DFT (LDA) run on F3LiZn (Pm-3m, #221) finished: lowest optical phonon frequency at Γ (imaginary shown as negative) = -191.7 cm⁻¹, one-third of the trace of the high-frequency dielectric tensor = 3.723, isotropically averaged refractive index n(λ → ∞) = 1.929, birefringence Δn (ne − no) = 0.000
MACE-MPA-0 (machine-learned potential) run on MgS2Se2Zn3 (P3m1, #156), uniaxial [0001] strain of -2.25% finished: lowest optical phonon frequency at Γ (imaginary shown as negative) = 43.45 cm⁻¹
PET-OMat-S (machine-learned potential) run on Mo3Ni (Pm-3m, #221) finished: lowest optical phonon frequency at Γ (imaginary shown as negative) = 164.8 cm⁻¹
DFT-PBEsol run on LaO3Y (P3m1, #156) finished: lowest optical phonon frequency at Γ (imaginary shown as negative) = 119.5 cm⁻¹
PET-OMat-S (machine-learned potential) run on Cu2GaIr (Fm-3m, #225) finished: lowest optical phonon frequency at Γ (imaginary shown as negative) = 119.2 cm⁻¹
DFT (LDA) run on Al3In (Pm-3m, #221) finished: lowest optical phonon frequency at Γ (imaginary shown as negative) = 82.38 cm⁻¹
DFT-PBE run on CGa2S (R3m, #160), uniaxial [0001] strain of -1% finished: lowest optical phonon frequency at Γ (imaginary shown as negative) = 101.4 cm⁻¹
DFT-PBEsol run on B1 PbSe, uniaxial [110] strain of -1.6% finished: lowest optical phonon frequency at Γ (imaginary shown as negative) = 48.81 cm⁻¹
PET-MAD-S 1.6 (machine-learned potential) run on AsGaIn3Sb3 (Pmm2, #25) finished: lowest optical phonon frequency at Γ (imaginary shown as negative) = 40.36 cm⁻¹
DFT-PBE run on BiO4Y (I4_1/amd, #141) finished: lowest optical phonon frequency at Γ (imaginary shown as negative) = 34.91 cm⁻¹
DFT-r2SCAN run on Ga2Th (P6/mmm, #191), biaxial ε∥ = -1.5%, (0001) plane finished: lowest optical phonon frequency at Γ (imaginary shown as negative) = 26.78 cm⁻¹
SevenNet-0 (machine-learned potential) run on Nb4O5S5 (P-1, #2) finished: lowest optical phonon frequency at Γ (imaginary shown as negative) = -84.52 cm⁻¹
PET-OMAD-S (machine-learned potential) run on Si4Ti3V (Pm, #6) finished: lowest optical phonon frequency at Γ (imaginary shown as negative) = 174.7 cm⁻¹
DFT-PBEsol run on CoNiAl2 (P4/mmm), at 1.5 GPa finished: lowest optical phonon frequency at Γ (imaginary shown as negative) = 189.9 cm⁻¹
DFT-PBEsol run on Mg2PdZn (P4/mmm), -0.5% uniaxial strain along [001] finished: lowest optical phonon frequency at Γ (imaginary shown as negative) = 99.08 cm⁻¹
DFT-r2SCAN run on MoNiP2 (P6_3/mmc, #194), uniaxial [0001] strain of +2.4% finished: lowest optical phonon frequency at Γ (imaginary shown as negative) = 116.5 cm⁻¹